We ran rev-vdW-DF2 on the reaction SiBr3CH3* → SiBr2CH3* + Br* on Si-terminated C54-TiSi2(111) and found that its stretched Si-Br bond length in the TS geometry (bond breaking) is 2.42 Å, its modulus of the imaginary harmonic frequency of the transition structure on a rigid slab is 97 cm^-1, its net adsorbate charge at the transition state from Bader analysis is -0.28 e and its ZPVE correction to the forward barrier height is -0.02 eV.

When SiBr₂CH₃* dissociation to SiBrCH₃* + Br* over Si-terminated TiSi(210) (lattice constants b < c < a) is calculated with rev-vdW-DF2, the stretched Si-Br bond length in the TS geometry (bond breaking) is 2.99 Å, the modulus of the imaginary harmonic frequency of the transition structure on a rigid slab is 94 cm^-1, the net adsorbate charge at the transition state from Bader analysis is -0.77 e and the ZPVE correction to the forward barrier height is -0.01 eV.

When the reaction SiBr3* → SiBr2* + Br* on Si-terminated hexagonal MoSi2(10-11) is calculated with rev-vdW-DF2 (remark: the surface itself rearranges), the stretched Si-Br bond length in the TS geometry (bond breaking) is 2.90 Å, the modulus of the imaginary harmonic frequency of the transition structure on a rigid slab is 111 cm^-1, the net adsorbate charge at the transition state from Bader analysis is -0.56 e and the ZPVE correction to the forward barrier height is -0.02 eV.